Simulation summary

Within r²SCAN+rVV10, a free-standing (011) film of 5 cation layers cut from monoclinic (P21/c) HfO2 (bare) (remark: not checked against measurements) is found to have a d_1,2 (cation layers numbered from the higher-E_vac surface) of 2.078 angstrom, a d_2,3 (cation layers numbered from the higher-E_vac surface) of 1.500 angstrom, a d_3,4 (cation layers numbered from the higher-E_vac surface) of 2.258 angstrom and a d_4,5 (cation layers numbered from the higher-E_vac surface) of 1.265 angstrom. Zr₉Ni₁₁ (I4/m) (geometry optimized at the r²SCAN level) was studied in HSE06 hybrid DFT, where its ballistic conductance per unit area across the (001) plane equals 0.255 ×10¹⁵ S/m², its ballistic conductance per unit area across the (100) plane equals 0.265 ×10¹⁵ S/m², its ballistic conductance per unit area across the (110) plane equals 0.263 ×10¹⁵ S/m², its ballistic conductance per unit area across the (101) plane equals 0.263 ×10¹⁵ S/m² and its ballistic conductance per unit area across the (111) plane equals 0.262 ×10¹⁵ S/m². Within r²SCAN+rVV10, tetragonal (P42/nmc) ZrO2 (clamped to the polar phase's (001) plane at +1% biaxial strain, in its own lowest orientation) (remark: this method missed its lab check) is found to have a one third of the trace of the static dielectric tensor at fixed strain of 62.9, a static ε_zz at fixed strain, z along the film normal and the fourfold axis normal to z of 82.4, a lowest principal static dielectric constant at constant strain of 17.5, an intermediate principal static dielectric constant at constant strain of 82.4 and a maximum principal value of the clamped static dielectric tensor (constant strain) of 88.9. Within PBE0-D3(BJ)//ωB97X-D3(BJ), the gas-phase dissociation CuCl(SMe2) → Cu(SMe2) + Cl (remark: not checked against measurements) is found to have a bond dissociation energy (BDE) at 0 K of 4.89 eV. Within LAK ΔSCF on r²SCAN geometries, the metal atom (of those within 4 Å) whose 1s level changes most at an O vacancy (charge +2) in InGaZnO₄ in a low-density amorphous state at 5.24 g/cm³ (remark: not checked against measurements; a learned potential made the glass; some sites aren't minima in HSE06; most sites include a lasting rearrangement of the glass) is found to have a dispersion (1 s.d.) of zinc 2p core-level shifts among the 20 such sites occupied by zinc of 0.53 eV. Within r²SCAN-D4//ωB97X-D3(BJ), the gas-phase dissociative ionization e⁻ + AlCl3(NCMe) → AlCl3⁺ + MeCN + 2 e⁻ (NCMe: acetonitrile) (remark: not checked against measurements) is found to have a 0 K thermochemical limit for the reaction of 12.40 eV. the aqueous equilibrium [Ti(C2O4)(OH)2(H2O)2] ⇌ [Ti(C2O4)(OH)3(H2O)]⁻ + H⁺ (ligand, in any protonation state: oxalate) was studied in PBE0-D3(BJ)/SMD//B3LYP-D4 with 12 explicit outer waters (remark: the same calculation in ωB97M-V/SMD missed its lab check; the method's mean absolute error on like measurements is 2.2 log units), where its dissociation constant (pKa, 25 °C) equals 3.0. Within DFT (PBEsol), tetragonal (P42/nmc) ZrO2 with Y on 12.5% of the cation sites and compensating vacancies on 3.12% of the O sites, with the dopants filling adjacent cation planes in turn, normal to the polar phase's b axis (stress-free, Zr28Y4O62 cell) (remark: not checked against measurements) is found to have a calculated band gap (counting any defect levels) of 3.88 eV.